Computed values

PET-OMAD-S (machine-learned potential) gives Ag4 Ca5 Pd1 (P4/mmm, No. 123) (-0.5% strain applied along the [100] axis) a strain energy E_s of 0.076 meV per atom and a longitudinal stress in uniaxial tension (+) or compression (−) of -0.212 GPa.
SOGGA predicts that Se1 Sn3 Te2 (C2/c, No. 15) (ε_biax = -2.4% in the (001) plane) has a strain energy E_s of 6.393 meV per atom and a half-trace of the in-plane stress tensor (compression negative) of -1.352 GPa.
PET-MAD-S 1.6 (machine-learned potential) gives ordered Ga2Si0.75Ge0.25O (C2, No. 5) (ε_biax = -3% in the (100) plane) a strain energy E_s of 15.58 meV per atom and a half-trace of the in-plane stress tensor (compression negative) of -4.928 GPa.
PET-OMAD-S (machine-learned potential) gives Cu1 Mo8 (I4/mmm, No. 139) (+1% strain applied along the [110] axis) a strain energy E_s of 0.780 meV per atom and a longitudinal stress in uniaxial tension (+) or compression (−) of 1.712 GPa.
PET-OMat-S (machine-learned potential) gives Fe4 Ga1 Ti3 (P4/mmm, No. 123) (ε_biax = +4.5% in the (001) plane) a strain energy E_s of 51.68 meV per atom and a half-trace of the in-plane stress tensor (compression negative) of 13.21 GPa.
PET-OMAD-S (machine-learned potential) predicts that Ca8 Co1 (Fm-3m, No. 225) (-0.75% strain applied along the [110] axis) has a strain energy E_s of 0.197 meV per atom and a longitudinal stress in uniaxial tension (+) or compression (−) of -0.230 GPa.
SevenNet-l3i5 (machine-learned potential) predicts that Co8 Pt1 Rh1 (P4/m, No. 83) (ε_biax = +1% in the (001) plane) has a strain energy E_s of 0.844 meV per atom and a half-trace of the in-plane stress tensor (compression negative) of 1.101 GPa.
hybrid DFT (HSE06) predicts that Sn1 Ti2 (P6_3/mmc, No. 194) (ε_biax = -1.2% in the (10-10) plane) has a strain energy E_s of 4.266 meV per atom and a half-trace of the in-plane stress tensor (compression negative) of -3.312 GPa.
DFT (PBEsol) predicts that BaTiO3 (Amm2) (+4.5% shear strain between [010] and [100]) has a strain energy E_s of 9.665 meV per atom and a shear stress component of 5.424 GPa.
Stillinger-Weber (force field) gives ordered Cd0.6Zn0.4Se0.4Te0.6 (R3m, No. 160) (+6.75% shear deformation between [1-100] and [0001]) a strain energy E_s of 9.184 meV per atom and a shear stress component of 1.498 GPa.
MEAM (force field) gives Co1 Fe6 Mn1 (P4/mmm, No. 123) (+1.5% strain applied along the [001] axis) a strain energy E_s of 1.054 meV per atom and a longitudinal stress in uniaxial tension (+) or compression (−) of 1.877 GPa.
DFT (PBEsol) gives O3 Pb1 Sn1 (R-3, No. 148) (uniaxial ε_[1-100] = +4.5%, ε_⊥ = 0) a strain energy E_s of 14.32 meV per atom and a longitudinal stress in uniaxial tension (+) or compression (−) of 6.370 GPa.